[WC] BeCd3Te4 (space group I-42m), (100) surface, 9.4 Å film: electron affinity = 4.66 eV
[GGA-PBEsol] (110) Hf₃Ca₂O₈ surface (space group C2/m), 16.4 Å thick layer: electron affinity = 2.20 eV
[HSE] (112̄0) Ba₄N₂HBr surface (space group R3̄m), 8.0 Å thick layer: electron affinity = 1.05 eV
[HSE] InAl2Sb3 (space group C2), (100) surface, 13.3 Å film: electron affinity = 3.80 eV
[HSE12s] (001) monazite-type strontium selenate surface, 10.4 Å thick layer: electron affinity = 2.76 eV
[HISS] (100) ordered SnS₀.₂Se₀.₈ surface (space group I4/mmm), 8.4 Å thick layer: electron affinity = 3.73 eV
[LDA] (112̄0) ordered BaS₀.₂₅Se₀.₇₅ surface (space group R3̄m), 4.6 Å thick layer: electron affinity = 1.18 eV
[LDA] ordered InTe₀.₅Se₀.₅ (space group P6₃mc), nanosheet, 1-layer slab (remark: doubtful): electron affinity = 4.64 eV
[GGA-PBEsol] BiSb3Se6 (space group P21/m), (100) surface, 11.4 Å film: electron affinity = 4.53 eV
[r²SCAN] (100) Ga₂AgAsSe₂ surface (space group I4̄m2), 8.0 Å thick layer: electron affinity = 4.54 eV
[r²SCAN] hafnia (HfO₂) (space group Pmn2₁), (100) face, 3.4 Å thick layer: electron affinity = 2.94 eV [experiment: HfO2 (phase not stated): electron affinity 2.7 eV]
[HISS] (112̄0) ordered Cd₀.₂₅Zn₀.₇₅S surface (space group R3m), 7.7 Å thick layer: electron affinity = 3.35 eV
[HSE06+D3] RhBiBr₆ (space group C2), nanosheet, layer count 3: electron affinity = 4.55 eV
[LDA] cadmium sulphide (CdS) (space group R3m), (112̄0) face, 10.3 Å thick layer: electron affinity = 4.69 eV [experiment: CdS (P63mc): electron affinity 4.5 eV (approximate value)]
[v2-sregTM] (010) GaAuSe₂ surface (space group Pna2₁), 4.3 Å thick layer: electron affinity = 3.87 eV
[GGA-PBEsol] In2Ga2Se3Te, sheet (remark: doubtful): electron affinity = 4.44 eV